beta-Br₂Se₂ by r2SCAN, with a core hole -> mean EB(Se 3d5/2) with the core hole included 54.78 eV, ΔEB of Se 3d5/2 (max − min over sites) 0.07 eV
monoclinic O₄Se₅ (P2), element: Se by r2SCAN, with a core hole -> mean EB(Se 3d5/2) with the core hole included 56.01 eV, ΔEB of Se 3d5/2 (max − min over sites) 4.37 eV
orthorhombic BiBrSe (Pnma), element: Se by r2SCAN, with a core hole -> mean EB(Se 3d5/2) with the core hole included 52.76 eV, ΔEB of Se 3d5/2 (max − min over sites) 0.00 eV
monoclinic Br₂NbSe₂ (C2/m), element: Se by r2SCAN, with a core hole -> mean EB(Se 3d5/2) with the core hole included 54.71 eV, ΔEB of Se 3d5/2 (max − min over sites) 0.03 eV